Calculated properties

crystal & case & theory & remark & valence band edge of the top half of the slab, referenced to the vacuum level [eV] & conduction band minimum of the slab's upper half relative to vacuum [eV] \\
\hline
N-covered Si(100) at 6.8 N atoms/nm², starting from the clean p(2×2) buckled-dimer surface & 1.18 nm² cell & r²SCAN+rVV10 & a rebuilt layer, which a real surface needn't reach; this method missed its lab check on level shifts & -5.10 & -4.75 \\
GaN(0001) with 75% of the surface Ga atoms terminated by NH$_2$ and 25% by NH$_3$, after replacement of 5.7 NH$_2$/nm² with Br & 1.05 nm² cell & r²SCAN+rVV10 & a rebuilt layer, which a real surface needn't reach; the polar slab has an unscreened field & -6.76 & -3.53 \\